{"compound": "orthorhombic Hf0.5Zr0.5O2(100) slab supported on non-crystalline SiO2", "system": "Si atom (bonded to 4 O at 1.58 to 1.69 Å; 3.2 Å from the defect's centre; 1.0 Å into the amorphous SiO2 from the interface) at an O vacancy with added Cl (charge +3; 0.5 Å into the amorphous SiO2 from the interface) in a stack", "method": "r2SCAN ΔSCF on HSE06 geometries", "remark": "atoms' shifts narrowly missed their lab check; one small model of the interface; the alloy is an ordered stand-in; the frozen core made Si's shifts 12% too large in test molecules", "Si 2p core-level shift relative to the same atom in the defect-free structure [eV]": 1.17}
{"compound": "hydroxylated h-La2O3(0001) with 10.0 OH nm⁻²", "system": "surface O atom (bonded to 3 La, and to Zr of the adsorbate; 0.3 Å below the adsorbate-free surface's top heavy atom) beside the adsorbed product of the step O-Zr(NEtMe)3* + H2O → O-Zr(NEtMe)2(OH)* + HNEtMe (earlier: Zr(NEtMe)4 binds at O-H and loses NEtMe as HNEtMe), 0.83 nm⁻² coverage", "method": "r2SCAN+rVV10", "remark": "one of several forms of this termination; the surface is metastable, as it has a lower form; the product may have lower forms", "min. O-La bond distance [Å]": 2.57, "distance from O to its farthest bonded La neighbor [Å]": 2.69, "O–Zr bond length to the adsorbate [Å]": 1.91}